DFT results

formula  case  method  remark  result
Si(110) covered with hydrogen except at the reacting site  band of the wag of AsH2 bonded to Si (one mode per cell) at the reacting site after the step AsH3(g) → AsH2* + H* (at two bonded surface atoms (bare Si and bare Si)), 1.3 nm² surface cell  r2SCAN+rVV10  not checked against measurements; this method's intensities are noisy on Si and Ge, and weak ones by twofold or more; the product may have lower forms  infrared intensity (per cell, field normal to the surface) 4.1 km/mol
a-In-Ga-O (cation ratio In:Ga = 3:1)  O atom (bonded to 4 In; 3.48 Å from the defect) at interstitial H (charge -1; as H on metal; nearest metals In at 1.8 Å, In at 2.0 Å, Ga at 3.3 Å, Ga at 3.4 Å and Ga at 3.5 Å)  LAK on r2SCAN geometries  such values missed their lab check; a learned potential made the glass; usually not the lowest form at this charge; includes a lasting rearrangement of the glass  quadrupole coupling C_Q of ¹⁷O 2.33 MHz